DFT results

formula  space group  case  theory  remark  result
gaseous CH2FCH=CH2  -  name: 3-fluoropropene  ωB97X-D3(BJ)  -  shortest C–H bond distance 1.084 Å; r_max(C–H) 1.096 Å; smallest carbon-carbon bond distance 1.324 Å; longest C–C bond 1.496 Å; C-F bond distance 1.387 Å
amorphous SiO2 with 4.1 OH per nm²  -  reaction O-H* + MoCl5 → O-MoCl4* + HCl at a full inhibitor layer of butanoic acid (bound by nPrCOOH + OH* → C4H7O2* + H2O; 3.4 per nm²), less one molecule per cell,, 1.45 nm² cell  optB88-vdW//r²SCAN+rVV10  not checked against measurements; one patch of a glass that a learned potential made; the separated products may be too high; the slab has a lower form  E(separated products) − E(separated reactants) -0.78 eV
As–Hg pair (neutral atoms, isolated)  -  lowest electronic state found, relative to the separate atoms  scalar-relativistic MP2  not checked against measurements  V(r = 1.8 Å) 6.246 eV; V(r = 2 Å) 2.591 eV; V(r = 2.2 Å) 1.299 eV; V(r = 2.4 Å) 0.658 eV; V(r = 2.6 Å) 0.326 eV; V(r = 2.8 Å) 0.160 eV
β-SiC  -  potassium at the carbon position (K_C), charge +3, no free-carrier scattering, 1e20 defects/cm³  PBEsol (partly with r²SCAN force constants) + T-matrix and Boltzmann transport  the same calculation in r2SCAN missed its lab check on dopants that give free carriers; may not be converged in the phonon mesh; from a small supercell, whose images affect the defect strongly  κ_lat at 300 K with the defects modeled as pure mass disorder 328 W m⁻¹ K⁻¹
Ga in place of one Mo atom in the top plane of the stepped Mo(321) surface  -  -  BEEF-vdW on rescaled rev-vdW-DF2 geometries  the same calculation in rev-vdW-DF2 missed its lab check on pure metals  Ga-on-Mo defect formation energy E_f (chemical potentials: gas-phase GaH3 − 3/2 H2 for Ga, elemental solid for Mo) -2.94 eV; seg. energy (ref. like site at depth 4.0 Å, negative favors this site) -1.56 eV
conversion of adsorbed Mo(NH3)Br2 to adsorbed Mo(HBr)(NH2)Br on Mo/N-terminated β-Mo2N(001)  -  -  r²SCAN+rVV10//rev-vdW-DF2  the same calculation in rev-vdW-DF2 missed its lab check  activation energy (Ea) relative to the adsorbed reactant state 1.96 eV
low-density non-crystalline InGaZnO4 (mass density 5.24 g/cm³)  -  O atom (neighbours Ga at 1.81 Å (which has 4 O), Ga at 1.86 Å (3 O), In at 2.39 Å (4 O); 3.21 Å from the defect) at an O vacancy holding one H (charge -1; as H on metal; the missing O was bonded to 2 Ga and 1 Zn; nearest metals Ga at 2.0 Å, Ga at 2.2 Å, In at 2.6 Å, Zn at 2.6 Å and Ga at 3.3 Å)  r²SCAN ΔSCF  not checked against measurements; a learned potential made the glass; it may ionize in a larger cell; metals trap two of the electrons, and in HSE06 such forms are almost never as stable as charge +1; without the cell's charged background, about 0.2 eV higher per unit of positive charge  O 1s core-level shift (CLS) from the mean O binding energy in the pristine film -0.77 eV
gaseous TeOF4⁻  -  doublet, anion of: tetrafluorooxotellurium  ωB97X-D3(BJ)  -  Te–O distance 1.764 Å; Te–F distance (center to ligand) 1.966 Å; smallest fluorine–tellurium–fluorine angle 88 degrees; largest F–Te–F bond angle 160 degrees; F–Te–O angle 100 degrees
anatase TiO2 with 1 Sn for Ti in 8 formula units  -  stress-free, space group P-42m, the ideal anatase cell's axes a ≤ b, single domain at 0 K and fixed strain  GGA-PBEsol  the same calculation in r2SCAN+rVV10 missed its lab check  average total (electronic + ionic) dielectric constant 49.3; total (electronic + ionic) dielectric constant along a 61.5; static relative permittivity along the b axis 61.5; static εr along c 24.9
0.25 ML O(hcp)/Ru(0001)-(2×2)  -  O atom (bonded to C and Si; one of 2 alike) of intact adsorbed Si(OEt)4, coverage 0.99 per nm²  PBEsol ΔSCF on r²SCAN+rVV10 geometries  its lab check passed, but had no case like this; the hole is probably overscreened in this small cell  O 1s binding energy (referenced to the Fermi level, calibrated to one measured line) 532.59 eV
gaseous RhH(PF3)2  -  name: hydridobis(trifluorophosphine)rhodium  ωB97X-D3(BJ)  -  ZPE correction 0.782 eV
clean (001) face of HfO2 in the monoclinic phase  -  surface O atom (bonded to 4 Hf; 2.6 Å below the surface's top heavy atom; one of 4 alike)  r²SCAN+rVV10  the surface is metastable, as it has a lower form  shortest O–Hf bond length 2.06 Å; distance from O to its farthest bonded Hf neighbor 2.52 Å
gas-phase reaction SeMe(vinyl) → SeMe + vinyl  -  -  PBE0-D3(BJ)  -  r(Se-C), leaving ligand, reactant geometry 1.881 Å; sum of Wiberg-Mayer bond orders to the leaving ligand 1.08; relaxed stretching force constant of the bond being broken 300 N/m; atoms-in-molecules (AIM) charge on the leaving ligand in the reactant -0.20 e; vertical electronic dissociation energy (unrelaxed fragments) 346 kJ mol⁻¹
zinc-blende GeSi  F-43m  gallium at the germanium position (Ga_Ge), ordered model, charge -1, no free-carrier scattering, 1e20 defects/cm³  HSE06 (partly with r²SCAN force constants) + T-matrix and Boltzmann transport  the same calculation in r2SCAN missed its lab check on dopants that give free carriers; the real, disordered material conducts heat much less well  average inverse relaxation time for phonon-defect scattering at 0.5 THz (force-constant change ΔK only) 0.0011 ns⁻¹; average inverse relaxation time for phonon-defect scattering at 1 THz (force-constant change ΔK only) 0.017 ns⁻¹; average inverse relaxation time for phonon-defect scattering at 1.5 THz (force-constant change ΔK only) 0.089 ns⁻¹; average inverse relaxation time for phonon-defect scattering at 2 THz (force-constant change ΔK only) 0.41 ns⁻¹; average inverse relaxation time for phonon-defect scattering at 3 THz (force-constant change ΔK only) 13 ns⁻¹; average inverse relaxation time for phonon-defect scattering at 4 THz (force-constant change ΔK only) 11 ns⁻¹
gas-phase reaction Ru(EtCp)Et(CO)2 + H2 → Ru(EtCp)H(CO)2 + C2H6  -  -  transition-state theory on PBE0-D3(BJ)  not checked against measurements; oxidative addition wasn't searched  log10 k_eff (s⁻¹) per molecule at 100 Pa co-reactant pressure and 200 °C -15.6; log10 k_eff (s⁻¹) per molecule at 100 Pa co-reactant pressure and 300 °C -12.1; log10 k_eff (s⁻¹) per molecule at 100 Pa co-reactant pressure and 400 °C -9.7
NiP3  Im-3  -  rev-vdW-DF2  -  closest Ni-P contact 2.282 Å; shortest P-P interatomic distance 2.243 Å
breakup of free La(NH2)3⁺ into the NH2⁺ fragment ion and its neutral partner La(NH2)2  -  -  ωB97M-V//ωB97X-D3(BJ)  not checked against measurements  0 K dissociation energy 7.59 eV
amorphous In-Ga-Zn-O (In:Ga:Zn = 1:3:2)  -  O atom (bonded to 1 In and 2 Ga; to 2 In and 2 Ga without the defect; 2.59 Å from the defect) at an O vacancy holding one H (charge -1; as H on metal; the missing O was bonded to 2 In, 1 Ga and 1 Zn; nearest metals In at 2.0 Å, In at 2.2 Å, Ga at 2.2 Å, Zn at 2.3 Å and Ga at 3.5 Å)  LAK on r²SCAN geometries  such values missed their lab check; a learned potential made the glass; metals trap two of the electrons, and in HSE06 such forms are almost never as stable as charge +1  NQCC C_Q for ¹⁷O 5.36 MHz
gas-phase dissociative electron attachment e⁻ + SiH(NHMe) → Si(NHMe) + H⁻  -  -  PBE0-D3(BJ)//ωB97X-D3(BJ)  not checked against measurements  minimum energy thermochemically required for the reaction at 0 K 2.47 eV
gas-phase reaction AsBr3 → AsBr2 + Br  -  -  ωB97M(2)//PBE0-D3(BJ)  -  ΔH_diss(298 K) of the bond 245.7 kJ mol⁻¹
hcp Ru(10-10) under a thin melt-quenched SiC layer  -  layer of 43 atoms per nm², mean of 2 samples, cut with its top layer 0.78 Å above the next, 92 Å² surface cell  PBEsol + Boltzmann transport  the same calculation in r2SCAN missed its lab check; a learned potential made the layer  fraction of drift momentum lost in surface scattering, 1 - p (0 if specular) 0.723; surface-scattering contribution to the resistivity–thickness product per surface, thick-film limit, averaged over current directions 4.91 μΩ cm nm; thickness-normalized surface resistivity contribution, Δρ·t per surface, thick film, [1-210] current direction 6.52 μΩ cm nm; thickness-normalized surface resistivity contribution, Δρ·t per surface, thick film, [0001] current direction 3.30 μΩ cm nm
gas-phase dissociative ionization e⁻ + LaHEt2 → LaEt2 + H⁺ + 2 e⁻  -  -  B2GP-PLYP-D3(BJ)//ωB97X-D3(BJ)  not checked against measurements  minimum energy thermochemically required for the reaction at 0 K 16.47 eV
an O vacancy near the interface of amorphous HfO2 on amorphous In3GaZn2O8  -  5.5 Å into the amorphous In3GaZn2O8 from interface 2, at a site bonded to 1 Ga + 1 In + 1 Zn  HISS  one site in one model; the glass itself may hold the carrier; a nearby site is lower; a lower state of another sort isn't counted; not converged with the cell's size; a lower structure may be missing; the same calculation in HSE06 missed its lab check  Fermi level above the amorphous In3GaZn2O8 VBM at which charge states +2 and 0 have equal formation energy 3.10 eV
Si-rich a-SiN:H with 13 at.% H (Si52N56H16 model)  -  reaction Si-Si + HF → Si-F + H-Si of one molecule with one Si-Si bond, at one 2.41 Å bond picked as typical, with the attacked Si bonded to 1 H, 2 N and 1 Si, and the leaving Si to 3 N and 1 Si at angles of 107°, 110° and 111° to the bond  r²SCAN+rVV10  barely checked against measurements; the glass is a bond-switching model; other bonds change too; probably about 0.2 eV too low, to judge by coupled cluster on molecules  saddle-point energy (isolated molecule + pristine glass taken as zero) 1.46 eV; activation energy Ea from the lowest-energy pre-reaction state at the bond 1.56 eV
the gas-phase dissociation GaHMe2 → GaHMe + CH3  -  -  CCSD(T)//ωB97X-D3(BJ)  not checked against measurements  bond dissociation energy D_0 3.26 eV
isolated Ga adatom on the bare GaN(10-10) surface  -  -  r²SCAN+rVV10  this method missed its lab check on barriers  adatom migration barrier for hopping in the most favourable direction 0.470 eV; hopping diffusion barrier E_hop along the next-easiest direction after the easiest 1.100 eV
rhombohedral Mg2Ni3P  R-3m  -  RPBE + Boltzmann transport  the same calculation in r2SCAN missed its lab check  phonon-limited electrical resistivity along a at 373 K 38.3 μΩ-cm; phonon-limited electrical resistivity along c at 373 K 14.2 μΩ-cm; orientationally averaged phonon-limited resistivity at 373 K 24.5 μΩ-cm
second transition state in the aqueous oxidation of the Si-Ge bond of SiH2F-GeH3 (a cluster model of SiGe) by peracetic acid  -  3 further explicit waters, etchant at 1 mol/L, multistep oxidation; at this point: Si-O forms, Ge-O forms, Si-Ge breaks and O-O breaks  B3LYP-D4/C-PCM  -  r(Si–Ge_leaving) 2.494 Å; imag. freq. (abs. value) 485 cm⁻¹; length of the partially formed Si-O bond 2.838 Å; entering group–reaction centre–leaving group angle 105 degrees
rutile SnO2  P42/mnm  N on O's site  r²SCAN  this charge state isn't settled  Q_Bader(N), q = +1 -1.09 e
clean W(110)  -  reaction [C5H7O2]* + MoF6 → F* + [C5H7O2]MoF5* at a full inhibitor layer of acetylacetone (enol) (bound by Hacac → C5H7O2* + ½ H2; 2.7 per nm²), 1.48 nm² cell, gas at 10 Pa  transition-state theory on optB88-vdW//r²SCAN+rVV10  not checked against measurements; each molecule is taken to wait as the bound ion; from a constrained structure, not a true saddle; its electronic state is in doubt; the adsorbed precursor is ionized, so this holds only at about one per cell; with estimated vibrations  log10 k_fwd (k_fwd in s⁻¹, adsorbed reactant) at 400 °C 2.8
Ge(111), with one Br on each top Ge atom  -  etch step (*Ge)3GeBr + HBr(g) → (*Ge)2GeBr2 + *GeH (HBr breaking the Ge-Ge back bond), 1.25 nm² cell  HSE06-D3(BJ)//r²SCAN+rVV10  r2SCAN+rVV10 missed its lab check on barriers  activation energy from the adsorbed state 3.37 eV; TS energy relative to isolated reactants 3.14 eV; activation energy of the reverse reaction 1.31 eV; overall activation barrier ΔE‡ (largest uphill difference between any state and a subsequent one) 3.37 eV
zinc-blende InP  F-43m  carbon at the indium position (C_In), charge +1, no free-carrier scattering, 1e20 defects/cm³  PBEsol (partly with r²SCAN force constants) + T-matrix and Boltzmann transport  the same calculation in r2SCAN missed its lab check on dopants that give free carriers; the defect's scattering is probably a little low  LTC at 300 K with a 20 nm boundary MFP 3.20 W m⁻¹ K⁻¹; LTC at 300 K with a 100 nm boundary MFP 6.45 W m⁻¹ K⁻¹; LTC at 300 K with a 1000 nm boundary MFP 12.6 W m⁻¹ K⁻¹